Relaxed structures from a DFT study of the ligand transfer Cl* + Ga(CH3)3 → CH3* + GaCl(CH3)2, which hands CH3 to a top Cu atom (originally bonded to 3 Cl) on CuCl(110)

They can include metastable forms and reference structures, such as a clean host or a free molecule. Learned potentials proposed many of the starting structures, and made any amorphous part.

A slab (3 C, 40 Cl, 40 Cu, 1 Ga and 9 H atoms), relaxed in r2SCAN+rVV10 with the first 32 atoms held:
93
Lattice="13.0353 0 0 -4.3451 12.2898 0 0 0 25" pbc="T T F"
Cl 12.092 0.632 6
Cl 7.573 3.756 6.148
Cl -0.889 9.803 6.06
Cl 0.627 3.82 6.333
Cl 3.107 6.953 6.313
Cl 5.099 0.715 6.448
Cl 9.608 7.147 6.45
Cl 5.309 10.296 6.463
Cu 8.016 5.711 7.099
Cu 1.366 5.764 7.077
Cu 10.294 0.225 7.223
Cu 11.758 2.483 7.181
Cu 5.871 2.699 7.224
Cu 3.611 8.974 7.188
Cu -2.691 9.455 7.329
Cu -1.094 11.67 7.266
Cu 2.145 3.43 7.918
Cu 6.045 8.844 7.964
Cu 6.531 0.424 8.143
Cu -1.965 7.074 8.071
Cl 1.945 0.923 8.221
Cl 4.275 4.064 8.2
Cu 4.342 6.754 8.201
Cu 12.612 0.35 8.257
Cu 8.169 3.28 8.26
Cl 10.572 4.003 8.264
Cu -0.366 9.421 8.283
Cl 8.449 10.142 8.255
Cl 1.986 10.181 8.281
Cl 8.697 0.835 8.622
Cl 6.624 6.789 8.587
Cl 0.17 7.002 8.607
Cu 11.776 2.787 9.727
Cu 5.489 2.906 9.745
Cu 3.271 9.049 9.761
Cu -1.342 12.039 9.824
Cu -3.177 9.426 9.869
Cl 0.982 3.733 10.033
Cl 5.427 9.9 10.13
Cl 5.283 0.681 10.186
Cl 9.864 7.008 10.171
Cl 3.241 6.834 10.273
Cl 11.876 0.63 10.382
Cl 7.557 3.818 10.358
Cl -1.003 9.888 10.427
Cu 1.109 5.919 10.728
Cu 5.305 12.099 10.71
Cu 7.898 6.081 10.8
Cl 2.262 0.741 11.928
Cl 4.298 3.704 11.861
Cl 11.057 3.88 11.909
Cl 2.254 10.022 11.932
Cl 8.649 9.949 11.973
Cu 1.906 3.628 12.093
Cu 6.083 0.197 12.249
Cu 10.473 6.243 12.242
Cl 6.315 6.978 12.192
Cu 6.282 9.515 12.194
Cl 8.419 0.877 12.259
Cl -0.154 7.026 12.264
Cu 8.903 4.077 12.363
Cu 3.957 5.854 12.399
Cu 0.182 0.302 12.479
Cu 0.192 9.496 12.606
Cu 5.342 11.645 13.237
Cu -0.556 2.648 13.306
Cu 1.558 5.868 13.279
Cu 8.142 6.382 13.327
Cu 9.732 8.53 13.278
Cu 3.929 9.406 13.254
Cu -0.649 11.849 13.272
Cu 5.622 2.615 13.355
Cl 11.657 0.684 13.975
Cl 7.391 3.927 13.967
Cl 3.229 7.218 14.007
Cl -1.426 9.88 14.068
Cl 1.115 3.823 14.18
Cl 5.362 0.638 14.338
Cl 5.769 9.819 14.424
Cl 10.014 6.682 14.478
H 4.188 4.417 14.776
H 6.313 6.96 15.15
C 4.394 4.109 15.807
H 4.244 3.031 15.89
C 6.587 6.625 16.155
H 7.634 6.866 16.342
H 3.627 4.596 16.418
Ga 6.176 4.714 16.397
H 5.981 7.223 16.844
H 7.21 2.502 17.177
H 8.363 3.828 17.416
C 7.311 3.545 17.482
H 7.018 3.61 18.534

A slab (3 C, 40 Cl, 40 Cu, 1 Ga and 9 H atoms), relaxed in r2SCAN+rVV10 with the first 32 atoms held:
93
Lattice="13.0353 0 0 -4.3451 12.2898 0 0 0 25" pbc="T T F"
Cl 12.092 0.632 6
Cl 7.573 3.756 6.148
Cl -0.889 9.803 6.06
Cl 0.627 3.82 6.333
Cl 3.107 6.953 6.313
Cl 5.099 0.715 6.448
Cl 9.608 7.147 6.45
Cl 5.309 10.296 6.463
Cu 8.016 5.711 7.099
Cu 1.366 5.764 7.077
Cu 10.294 0.225 7.223
Cu 11.758 2.483 7.181
Cu 5.871 2.699 7.224
Cu 3.611 8.974 7.188
Cu -2.691 9.455 7.329
Cu -1.094 11.67 7.266
Cu 2.145 3.43 7.918
Cu 6.045 8.844 7.964
Cu 6.531 0.424 8.143
Cu -1.965 7.074 8.071
Cl 1.945 0.923 8.221
Cl 4.275 4.064 8.2
Cu 4.342 6.754 8.201
Cu 12.612 0.35 8.257
Cu 8.169 3.28 8.26
Cl 10.572 4.003 8.264
Cu -0.366 9.421 8.283
Cl 8.449 10.142 8.255
Cl 1.986 10.181 8.281
Cl 8.697 0.835 8.622
Cl 6.624 6.789 8.587
Cl 0.17 7.002 8.607
Cu 11.798 2.796 9.723
Cu 5.531 2.924 9.729
Cu 3.28 9.046 9.754
Cu -1.344 12.043 9.822
Cu -3.187 9.386 9.867
Cl 0.993 3.737 10.051
Cl 5.43 9.907 10.133
Cl 5.275 0.695 10.177
Cl 9.857 6.991 10.175
Cl 3.254 6.836 10.281
Cl 11.88 0.636 10.386
Cl 7.586 3.809 10.368
Cl -1.013 9.893 10.421
Cu 1.11 5.931 10.714
Cu 5.312 12.107 10.714
Cu 7.876 6.076 10.793
Cl 2.251 0.748 11.906
Cl 4.381 3.688 11.876
Cl 11.042 3.88 11.892
Cl 2.254 10.028 11.93
Cl 8.646 9.95 11.963
Cu 2.062 3.73 12.08
Cu 6.091 0.199 12.218
Cl -0.176 7.05 12.235
Cl 6.322 6.976 12.216
Cu 6.28 9.478 12.192
Cl 8.425 0.863 12.281
Cu 10.494 6.247 12.26
Cu 8.912 4.032 12.43
Cu 3.919 5.811 12.416
Cu 0.178 0.279 12.483
Cu 0.184 9.547 12.59
Cu 3.922 9.39 13.248
Cu 5.352 11.608 13.239
Cu -0.67 2.585 13.319
Cu 1.514 5.907 13.28
Cu 8.171 6.364 13.298
Cu 9.725 8.539 13.271
Cu -0.668 11.901 13.287
Cu 5.761 2.666 13.413
Cl 11.651 0.612 14.001
Cl 3.213 7.199 14.009
Cl 1.007 3.838 14.074
Cl 7.445 4.014 14.054
Cl -1.417 9.905 14.063
Cl 5.405 0.651 14.328
Cl 5.76 9.765 14.429
Cl 9.999 6.723 14.504
H 3.924 3.939 14.726
H 1.957 1.116 14.844
C 4.121 3.812 15.796
C 2.2 0.996 15.903
H 5.122 4.187 16.019
H -2.08 12.22 16.132
H 3.403 4.464 16.305
Ga 3.836 1.962 16.415
H 1.35 1.405 16.46
H 6.043 1.59 17.679
H 5.038 0.13 17.766
C 5.022 1.221 17.789
H 4.669 1.523 18.779

A slab (3 C, 40 Cl, 40 Cu, 1 Ga and 9 H atoms), relaxed in r2SCAN+rVV10 with the first 32 atoms held:
93
Lattice="13.0353 0 0 -4.3451 12.2898 0 0 0 25" pbc="T T F"
Cl 12.092 0.632 6
Cl 7.573 3.756 6.148
Cl -0.889 9.803 6.06
Cl 0.627 3.82 6.333
Cl 3.107 6.953 6.313
Cl 5.099 0.715 6.448
Cl 9.608 7.147 6.45
Cl 5.309 10.296 6.463
Cu 8.016 5.711 7.099
Cu 1.366 5.764 7.077
Cu 10.294 0.225 7.223
Cu 11.758 2.483 7.181
Cu 5.871 2.699 7.224
Cu 3.611 8.974 7.188
Cu -2.691 9.455 7.329
Cu -1.094 11.67 7.266
Cu 2.145 3.43 7.918
Cu 6.045 8.844 7.964
Cu 6.531 0.424 8.143
Cu -1.965 7.074 8.071
Cl 1.945 0.923 8.221
Cl 4.275 4.064 8.2
Cu 4.342 6.754 8.201
Cu 12.612 0.35 8.257
Cu 8.169 3.28 8.26
Cl 10.572 4.003 8.264
Cu -0.366 9.421 8.283
Cl 8.449 10.142 8.255
Cl 1.986 10.181 8.281
Cl 8.697 0.835 8.622
Cl 6.624 6.789 8.587
Cl 0.17 7.002 8.607
Cu 11.769 2.785 9.728
Cu 5.493 2.923 9.751
Cu 3.27 9.047 9.761
Cu -1.306 12.081 9.832
Cu -3.2 9.403 9.879
Cl 0.98 3.729 10.029
Cl 5.427 9.9 10.131
Cl 5.293 0.691 10.19
Cl 9.869 6.999 10.174
Cl 3.24 6.832 10.272
Cl 11.874 0.63 10.381
Cl 7.566 3.817 10.361
Cl -1.022 9.907 10.415
Cu 1.113 5.909 10.738
Cu 5.298 12.097 10.708
Cu 7.897 6.078 10.804
Cl 2.26 0.756 11.932
Cl 4.29 3.706 11.862
Cl 11.066 3.885 11.914
Cl 2.254 10.022 11.927
Cl 8.646 9.956 11.976
Cu 1.867 3.589 12.093
Cl 6.317 6.985 12.189
Cu 6.277 9.51 12.198
Cu 6.083 0.187 12.257
Cl 8.418 0.88 12.258
Cu 10.48 6.253 12.253
Cl -0.148 7.027 12.265
Cu 8.916 4.089 12.372
Cu 3.932 5.85 12.394
Cu 0.177 0.312 12.477
Cu 0.179 9.507 12.574
Cu 5.343 11.649 13.236
Cu -0.534 2.659 13.303
Cu 1.542 5.843 13.287
Cu 8.143 6.401 13.329
Cu 9.733 8.541 13.281
Cu 3.925 9.4 13.253
Cu -0.647 11.866 13.273
Cu 5.617 2.621 13.351
Cl 11.653 0.699 13.974
Cl 7.39 3.934 13.96
Cl 3.218 7.209 14.005
Cl -1.42 9.889 14.059
Cl 1.152 3.8 14.203
Cl 5.366 0.645 14.341
Cl 5.76 9.825 14.426
Cl 10.012 6.694 14.486
H 4.215 4.403 14.822
H 6.34 6.983 15.124
C 4.449 4.105 15.85
H 4.33 3.024 15.94
C 6.597 6.668 16.141
Ga 6.229 4.751 16.4
H 7.632 6.943 16.351
H 3.682 4.574 16.475
H 5.956 7.258 16.803
H 7.351 2.574 17.158
H 8.447 3.944 17.421
C 7.408 3.616 17.478
H 7.105 3.654 18.528

A slab (1 C, 39 Cl, 40 Cu and 3 H atoms), relaxed in r2SCAN+rVV10 with the first 32 atoms held:
83
Lattice="13.0353 0 0 -4.3451 12.2898 0 0 0 25" pbc="T T F"
Cl 12.092 0.632 6
Cl 7.573 3.756 6.148
Cl -0.889 9.803 6.06
Cl 0.627 3.82 6.333
Cl 3.107 6.953 6.313
Cl 5.099 0.715 6.448
Cl 9.608 7.147 6.45
Cl 5.309 10.296 6.463
Cu 8.016 5.711 7.099
Cu 1.366 5.764 7.077
Cu 10.294 0.225 7.223
Cu 11.758 2.483 7.181
Cu 5.871 2.699 7.224
Cu 3.611 8.974 7.188
Cu -2.691 9.455 7.329
Cu -1.094 11.67 7.266
Cu 2.145 3.43 7.918
Cu 6.045 8.844 7.964
Cu 6.531 0.424 8.143
Cu -1.965 7.074 8.071
Cl 1.945 0.923 8.221
Cl 4.275 4.064 8.2
Cu 4.342 6.754 8.201
Cu 12.612 0.35 8.257
Cu 8.169 3.28 8.26
Cl 10.572 4.003 8.264
Cu -0.366 9.421 8.283
Cl 8.449 10.142 8.255
Cl 1.986 10.181 8.281
Cl 8.697 0.835 8.622
Cl 6.624 6.789 8.587
Cl 0.17 7.002 8.607
Cu 11.757 2.792 9.733
Cu 5.695 2.93 9.685
Cu 3.325 9.053 9.716
Cu -3.227 9.208 9.816
Cu -1.221 12.135 9.838
Cl 0.938 3.835 10.017
Cl 5.306 0.679 10.206
Cl 9.899 6.896 10.224
Cl 5.383 10.017 10.161
Cl 3.222 6.876 10.293
Cl 11.868 0.622 10.369
Cl 7.765 3.712 10.412
Cl -1.096 9.911 10.401
Cu 9.65 0.014 10.775
Cu 1.056 6.033 10.799
Cu 7.982 5.922 10.939
Cu 2.421 4.03 11.632
Cl 4.685 3.738 11.726
Cl 2.05 0.769 11.809
Cl 8.58 9.846 11.941
Cl 11.17 3.769 12.011
Cl 2.091 9.959 12.004
Cl 6.368 6.979 12.179
Cu 6.168 9.386 12.173
Cu 4.151 5.855 12.337
Cl 8.241 0.717 12.42
Cu 10.528 6.326 12.386
Cl -0.197 6.981 12.378
Cu 1.282 12.078 12.377
Cu -4.213 12.139 12.477
Cu -0.07 9.408 12.577
Cu 10.274 1.776 12.657
Cu 9.127 4.059 12.684
Cu 3.821 9.415 13.236
Cu 9.602 8.503 13.35
Cu 5.404 11.541 13.269
Cu -1.073 11.803 13.29
Cu 8.164 6.292 13.443
Cu 3.319 2.823 13.543
Cu 2.394 4.965 13.908
Cl 11.679 0.529 13.994
Cl 4.786 1.066 14.032
Cl 3.138 7.03 13.979
H 1.052 2.474 14.105
Cl 7.493 4.149 14.075
Cl -1.566 9.873 14.181
Cl 5.649 9.621 14.421
C 1.641 3.248 14.606
Cl 10.012 6.778 14.64
H 0.891 4.04 14.828
H 1.986 2.885 15.579

A molecule (2 C, 1 Cl, 1 Ga and 6 H atoms), relaxed in r2SCAN+rVV10:
10
pbc="F F F"
Cl -2.446 -0.485 -0.851
Ga -0.435 -0.086 -0.148
C 0.577 -1.7 0.211
H 0.563 -2.342 -0.67
H 1.609 -1.489 0.488
H 0.098 -2.25 1.022
C -0.037 1.807 -0.022
H -0.814 2.306 0.558
H 0.933 1.997 0.435
H -0.047 2.242 -1.023

A slab (3 C, 40 Cl, 40 Cu, 1 Ga and 9 H atoms), relaxed in r2SCAN+rVV10 with the first 32 atoms held:
93
Lattice="13.0353 0 0 -4.3451 12.2898 0 0 0 25" pbc="T T F"
Cl 12.092 0.632 6
Cl 7.573 3.756 6.148
Cl -0.889 9.803 6.06
Cl 0.627 3.82 6.333
Cl 3.107 6.953 6.313
Cl 5.099 0.715 6.448
Cl 9.608 7.147 6.45
Cl 5.309 10.296 6.463
Cu 8.016 5.711 7.099
Cu 1.366 5.764 7.077
Cu 10.294 0.225 7.223
Cu 11.758 2.483 7.181
Cu 5.871 2.699 7.224
Cu 3.611 8.974 7.188
Cu -2.691 9.455 7.329
Cu -1.094 11.67 7.266
Cu 2.145 3.43 7.918
Cu 6.045 8.844 7.964
Cu 6.531 0.424 8.143
Cu -1.965 7.074 8.071
Cl 1.945 0.923 8.221
Cl 4.275 4.064 8.2
Cu 4.342 6.754 8.201
Cu 12.612 0.35 8.257
Cu 8.169 3.28 8.26
Cl 10.572 4.003 8.264
Cu -0.366 9.421 8.283
Cl 8.449 10.142 8.255
Cl 1.986 10.181 8.281
Cl 8.697 0.835 8.622
Cl 6.624 6.789 8.587
Cl 0.17 7.002 8.607
Cu 11.892 2.838 9.682
Cu 3.308 8.969 9.689
Cu 5.545 3.003 9.768
Cu -3.216 9.24 9.82
Cu -1.255 12.226 9.912
Cl 1.01 3.755 10.069
Cl 5.399 9.98 10.146
Cl 5.3 0.714 10.192
Cl 9.852 6.922 10.197
Cl 3.294 6.808 10.312
Cl 11.902 0.649 10.372
Cl 7.644 3.762 10.391
Cl -1.095 9.965 10.383
Cu 1.156 5.967 10.694
Cu 5.365 12.252 10.73
Cu 7.881 5.997 10.901
Cl 4.417 3.684 11.803
Cl 2.076 0.824 11.943
Cl 11.029 3.84 11.85
Cl 2.245 9.834 11.905
Cl 8.608 9.884 11.947
Cu 2.151 3.696 12.132
Cl -0.171 7.011 12.249
Cl 6.337 6.986 12.25
Cu 6.215 9.388 12.162
Cu 1.462 11.931 12.178
Cl 8.284 0.709 12.339
Cu 10.447 6.275 12.318
Cu 0.089 9.543 12.505
Cu -4.247 12.183 12.464
Cu 10.292 1.822 12.625
Cu 8.984 4.031 12.58
Cu 3.952 5.659 12.654
H 0.38 3.011 13.154
Cu 5.386 11.532 13.234
Cu -0.852 11.87 13.24
Cu 1.481 5.735 13.27
Cu 9.638 8.497 13.301
Cu 3.93 9.304 13.276
Cu 8.142 6.286 13.443
C 0.761 3.761 13.859
Cl 11.67 0.631 13.987
Cl 5.188 0.9 13.972
H -0.075 4.457 14.011
Cl 3.136 7.184 14.049
Cl 7.496 4.142 14.119
Cl -1.465 9.896 14.06
Cu 2.672 4.025 14.444
Cl 5.768 9.706 14.444
Cl 10.066 6.763 14.566
H 0.854 3.217 14.82
H 2.052 1.073 15.124
Cl 4.283 3.802 15.853
C 2.479 0.875 16.11
Ga 4.324 1.484 16.205
H -1.93 12.093 16.301
H 6.743 1.717 16.846
H 1.875 1.398 16.855
H 6.131 0.127 17.349
C 5.899 1.191 17.292
H 5.741 1.572 18.301
